- Si–Si scission by OH⁻(aq) at SiF-Si in a Si(111) cluster model (corner site, H-terminated Si10 cage), 3 additional explicit water molecules, 1 M etchant, associative mechanism: ωB97M-V/SMD//B3LYP-D4 (remark: this method missed its lab check) overall free-energy barrier ΔG‡ (25 °C, largest climb from the reactants or any earlier minimum) 49.0 kJ mol⁻¹, per-bond log10 TST rate (rate in s⁻¹) for 1 M etchant at T = 25 °C 4.2, log k<sub>2</sub> (Eyring, per bond, k<sub>2</sub> in M⁻¹ s⁻¹, 25 °C, infinite dilution) 4.2
- aqueous reaction Si(OH)F<sub>2</sub>-OH + H<sub>3</sub>O⁺ (acid hydrolysis of the Si-O bond), 3 additional explicit water molecules, 1 M etchant, associative mechanism: ωB97M-V/SMD//B3LYP-D4 (remark: this method missed its lab check; probably too high, as the hydronium must stay beside the bond) overall free-energy barrier ΔG‡ (25 °C, largest climb from the reactants or any earlier minimum) 58.2 kJ mol⁻¹, per-bond log10 TST rate (rate in s⁻¹) for 1 M etchant at T = 25 °C 2.6, log k<sub>2</sub> (Eyring, per bond, k<sub>2</sub> in M⁻¹ s⁻¹, 25 °C, infinite dilution) 2.6
- the aqueous cleavage of the Si-N bond of SiH2(NH2)-NHSiH3 (a cluster model of hydrogen-rich nitride or polysilazane) by OH⁻, 3 further explicit waters, etchant at 1 mol/L, an alternative to the lowest path found, associative path: PBE0-D3(BJ)/SMD//B3LYP-D4 (remark: this method missed its lab check; ωB97M-V's Si-N barriers are far below those from measured etch rates) overall free-energy barrier ΔG‡ (25 °C, largest climb from the reactants or any earlier minimum) 50.1 kJ mol⁻¹
- aqueous-phase scission of the germanium–silicon bond in GeH(SiH<sub>3</sub>)(OH)-SiH<sub>3</sub> (a molecular model for SiGe) by HF, 3 additional explicit H₂O, etchant at 1 mol L⁻¹, alternative pathway (direct, no adduct) rather than the lowest found: PBE0-D3(BJ)/SMD//B3LYP-D4 (remark: this method missed its lab check; ωB97M-V's barriers for Ge and SiGe are far above those from measured etch rates) overall free-energy barrier ΔG‡ (25 °C, largest climb from the reactants or any earlier minimum) 160.5 kJ mol⁻¹
- aqueous cleavage of the Si-O bond of SiF2-O in the ring SiF2O(SiH2O)2 (a cluster model of strained SiO2) by water, in pure water, 3 extra waters treated explicitly, associative pathway other than the most favorable one found: r2SCAN-D4/SMD//B3LYP-D4 (remark: this method missed its lab check) overall free-energy barrier ΔG‡ (25 °C, largest climb from the reactants or any earlier minimum) 35.6 kJ mol⁻¹
- Si-O bond breaking by HF<sub>2</sub>⁻(aq) in SiO<sub>2</sub> modeled as a Si(OSiH<sub>3</sub>)F<sub>2</sub>-OSiH<sub>3</sub> cluster, 3 additional explicit water molecules, 1 M etchant, associative mechanism: ωB97M-V/C-PCM//B3LYP-D4 (remark: this method missed its lab check) overall free-energy barrier ΔG‡ (25 °C, largest climb from the reactants or any earlier minimum) 35.3 kJ mol⁻¹, per-bond log10 TST rate (rate in s⁻¹) for 1 M etchant at T = 25 °C 6.6
- Ge(GeH<sub>3</sub>)(OH)<sub>2</sub>-GeH<sub>3</sub> + NH<sub>3</sub> reaction in water (Ge-Ge cleavage, Ge cluster model), reactants plus 3 explicit H2O, etchant conc. 1 M, direct non-adduct route: r2SCAN-D4/SMD//B3LYP-D4 (remark: this method missed its lab check; ωB97M-V's barriers for Ge and SiGe are far above those from measured etch rates) overall free-energy barrier ΔG‡ (25 °C, largest climb from the reactants or any earlier minimum) 117.5 kJ mol⁻¹, per-bond log10 TST rate (rate in s⁻¹) for 1 M etchant at T = 25 °C -7.8
- aqueous-phase scission of the silicon–oxygen bond in SiF<sub>3</sub>-OSiF<sub>3</sub> (a molecular model for SiO<sub>2</sub>) by HF, 3 additional explicit water molecules, 1 M etchant, associative mechanism: r2SCAN-D4/SMD//B3LYP-D4 (remark: this method missed its lab check) overall free-energy barrier ΔG‡ (25 °C, largest climb from the reactants or any earlier minimum) 21.7 kJ mol⁻¹, per-bond log10 TST rate (rate in s⁻¹) for 1 M etchant at T = 25 °C 9.0
- the aqueous cleavage of the Si-O bond of Si(OH)3-OB(OH)3⁻ (a cluster model of borosilicate glass) by HF with H3O⁺, 3 further explicit waters, etchant at 1 mol/L, its parts already together, associative path: PBE0-D3(BJ)/SMD//B3LYP-D4 (remark: this method missed its lab check) overall free-energy barrier ΔG‡ (25 °C, largest climb from the reactants or any earlier minimum) 53.8 kJ mol⁻¹, log10 of the Eyring rate constant per bond (s⁻¹) at 25 °C and 1 M preassociated etchant 3.4
- HF-induced scission of the Si–O linkage of Si(OH)F<sub>2</sub>-OH in the aqueous phase, 3 additional explicit water molecules, 1 M etchant, associative mechanism: PBE0-D3(BJ)/SMD//B3LYP-D4 (remark: this method missed its lab check) overall free-energy barrier ΔG‡ (25 °C, largest climb from the reactants or any earlier minimum) 33.8 kJ mol⁻¹, per-bond log10 TST rate (rate in s⁻¹) for 1 M etchant at T = 25 °C 6.9
- HF-assisted hydrolysis of the Si–F bond in Si(OSiH<sub>3</sub>)(OH)<sub>2</sub>–F (a cluster model of fluorinated SiO<sub>2</sub>) in aqueous solution, 3 additional explicit water molecules, 1 M etchant, associative mechanism: ωB97M-V/SMD//B3LYP-D4 (remark: this method missed its lab check) overall free-energy barrier ΔG‡ (25 °C, largest climb from the reactants or any earlier minimum) 75.3 kJ mol⁻¹, per-bond log10 TST rate (rate in s⁻¹) for 1 M etchant at T = 25 °C -0.4, log k<sub>2</sub> (Eyring, per bond, k<sub>2</sub> in M⁻¹ s⁻¹, 25 °C, infinite dilution) -0.4
- rupture of the Si–N linkage of Si(NHSiH<sub>3</sub>)<sub>2</sub>F–NHSiH<sub>3</sub> (a molecular model of silicon nitride) by H<sub>3</sub>PO<sub>4</sub> and H<sub>3</sub>O⁺ acting together in water, associative mechanism, 3 additional explicit waters, preformed etchant complex at 1 mol/L: PBE0-D3(BJ)/SMD//B3LYP-D4 (remark: this method missed its lab check; ωB97M-V's Si-N barriers are far below those from measured etch rates) overall free-energy barrier ΔG‡ (25 °C, largest climb from the reactants or any earlier minimum) 22.0 kJ mol⁻¹, log10 of the Eyring rate constant per bond (s⁻¹) at 25 °C and 1 M preassociated etchant 8.9
- aqueous cleavage of the Si-O bond of Si(CH3)-O at a corner of the cage Si4O6, whose other corners bear H (a cluster model of a low-k organosilicate) by HF, 3 additional explicit water molecules, 1 M etchant, associative mechanism: LC-ωPBE-D3(BJ)/SMD//B3LYP-D4 (remark: this method missed its lab check) overall free-energy barrier ΔG‡ (25 °C, largest climb from the reactants or any earlier minimum) 61.0 kJ mol⁻¹, per-bond log10 TST rate (rate in s⁻¹) for 1 M etchant at T = 25 °C 2.1
- the aqueous cleavage of the Si-Si bond of SiH2(SiH3)-SiH3 (a cluster model of silicon) by water, 3 further explicit waters, in pure water, direct path with no adduct: DLPNO-CCSD(T)/CBS//B3LYP-D4 plus ωB97M-V/SMD solvation (remark: this method missed its lab check) overall free-energy barrier ΔG‡ (25 °C, largest climb from the reactants or any earlier minimum) 151.0 kJ mol⁻¹, lg(k/s⁻¹) per bond from Eyring theory in pure H2O at 25 °C -13.7
- reaction of HF<sub>2</sub>⁻(aq) with the low-k SiOCH model cluster Si(CH<sub>3</sub>)(OH)<sub>2</sub>-OH that cleaves the Si–O bond, microsolvated by 3 extra waters, 1 mol/L etchant, associative route, not the most favorable path found: DLPNO-CCSD(T)/CBS//B3LYP-D4 plus ωB97M-V/SMD solvation (remark: this method missed its lab check) overall free-energy barrier ΔG‡ (25 °C, largest climb from the reactants or any earlier minimum) 67.9 kJ mol⁻¹
- aqueous cleavage of the Ga-O bond of [Ga(OH)3-OSi(OH)3]⁻ (a cluster model of a silicate of Ga) by F⁻, microsolvated by 3 extra waters, 1 mol/L etchant, metal binds the entering ligand first: r2SCAN-D4/SMD//B3LYP-D4 (remark: this method missed its lab check; continuum solvation is poor at so high a charge; the metal has fewer neighbors than in many solids, so may react far more easily than its film; the metal may hold too few waters; ωB97M-V's barriers on metals are below measured ones; forms with a further bridge, which can be much lower, were left out) overall free-energy barrier ΔG‡ (25 °C, largest climb from the reactants or any earlier minimum) 48.1 kJ mol⁻¹, per-bond log10 TST rate (rate in s⁻¹) for 1 M etchant at T = 25 °C 4.4
- aqueous cleavage of the Si-N bond of Si(NHSiH3)3-NH2 (a cluster model of silicon nitride) by water (helped by NH4⁺), 3 additional explicit water molecules, 1 M etchant, associative mechanism: PBE0-D3(BJ)/SMD//B3LYP-D4 (remark: this method missed its lab check; the vibrations don't confirm a saddle; ωB97M-V's Si-N barriers are far below those from measured etch rates) overall free-energy barrier ΔG‡ (25 °C, largest climb from the reactants or any earlier minimum) 57.2 kJ mol⁻¹, per-bond log10 TST rate (rate in s⁻¹) for 1 M etchant at T = 25 °C 2.8
- H<sub>3</sub>PO<sub>4</sub>-assisted Si(NH<sub>2</sub>)<sub>2</sub>F-NHSiH<sub>3</sub> + H2O reaction (aqueous Si–N cleavage, silicon nitride cluster model), microsolvated by 3 extra waters, 1 mol/L etchant, associative route, not the most favorable path found: ωB97M-V/C-PCM//B3LYP-D4 (remark: this method missed its lab check; ωB97M-V's Si-N barriers are far below those from measured etch rates) overall free-energy barrier ΔG‡ (25 °C, largest climb from the reactants or any earlier minimum) 91.2 kJ mol⁻¹
- aqueous-phase scission of the silicon–nitrogen bond in Si(NH<sub>2</sub>)<sub>3</sub>-NHSi(CH<sub>3</sub>)<sub>3</sub> (a molecular model for SiCN) by H<sub>3</sub>PO<sub>4</sub>, microsolvated by 3 extra waters, 1 mol/L etchant, associative route, not the most favorable path found: PBE0-D3(BJ)/SMD//B3LYP-D4 (remark: this method missed its lab check; ωB97M-V's Si-N barriers are far below those from measured etch rates) overall free-energy barrier ΔG‡ (25 °C, largest climb from the reactants or any earlier minimum) 51.3 kJ mol⁻¹
- Ge–O bond cleavage in Ge(OH)<sub>3</sub>-OSiH<sub>3</sub> (a cluster model of SiGe oxide) by aqueous H<sub>2</sub>PO<sub>4</sub>⁻, 3 additional explicit water molecules, 1 M etchant, associative mechanism: PBE0-D3(BJ)/SMD//B3LYP-D4 (remark: this method missed its lab check) overall free-energy barrier ΔG‡ (25 °C, largest climb from the reactants or any earlier minimum) 30.1 kJ mol⁻¹, per-bond log10 TST rate (rate in s⁻¹) for 1 M etchant at T = 25 °C 7.5
- Y-O bond breaking by H<sub>2</sub>O<sub>2</sub>(aq), without O-O scission, in Y<sub>2</sub>O<sub>3</sub> modeled as an Y(OH)<sub>2</sub>(H<sub>2</sub>O)-OY(OH)<sub>2</sub>(H<sub>2</sub>O) cluster, microsolvated by 3 additional H2O, etchant at 1 M, associative route (new group binds the metal first), not the lowest identified: LC-ωPBE-D3(BJ)/SMD//B3LYP-D4 (remark: this method missed its lab check; the metal has fewer neighbors than in many solids, so may react far more easily than its film; the metal may hold too few waters; ωB97M-V's barriers on metals are below measured ones; forms with a further bridge, which can be much lower, were left out) overall free-energy barrier ΔG‡ (25 °C, largest climb from the reactants or any earlier minimum) 52.8 kJ mol⁻¹
- hydrolytic cleavage of the gallium–nitrogen bond of the GaN model compound GaCl<sub>2</sub>(H<sub>2</sub>O)-NH<sub>2</sub> by H2O in an aqueous medium, microsolvated by 3 additional waters, hydrolysis in pure water: ωB97M-V/SMD//B3LYP-D4 (remark: this method missed its lab check; the metal has fewer neighbors than in many solids, so may react far more easily than its film; the metal may hold too few waters; ωB97M-V's barriers on metals are below measured ones) overall free-energy barrier ΔG‡ (25 °C, largest climb from the reactants or any earlier minimum) 49.3 kJ mol⁻¹, lg(k/s⁻¹) per bond from Eyring theory in pure H2O at 25 °C 4.2
- the aqueous oxidation of the In-As bond of InCl2(H2O)-AsH2 (a cluster model of InAs) by Br2, 3 further explicit waters, etchant at 1 mol/L, one-step oxidation: ωB97M-V/SMD//B3LYP-D4 (remark: this method missed its lab check; rough, as its top isn't a saddle; the metal has fewer neighbors than in many solids, so may react far more easily than its film; the metal may hold too few waters; ωB97M-V's barriers on metals are below measured ones) overall free-energy barrier ΔG‡ (25 °C, largest climb from the reactants or any earlier minimum) 15.7 kJ mol⁻¹, per-bond log10 TST rate (rate in s⁻¹) for 1 M etchant at T = 25 °C 10.0
- aqueous HF + H<sub>3</sub>PO<sub>4</sub> etch step that breaks the Si-O bond of the SiO<sub>2</sub> model cluster SiF<sub>3</sub>-OSiH<sub>3</sub>, associative mechanism, 3 additional explicit waters, preformed etchant complex at 1 mol/L: ωB97M-V/C-PCM//B3LYP-D4 (remark: this method missed its lab check) overall free-energy barrier ΔG‡ (25 °C, largest climb from the reactants or any earlier minimum) 50.6 kJ mol⁻¹, log10 of the Eyring rate constant per bond (s⁻¹) at 25 °C and 1 M preassociated etchant 3.9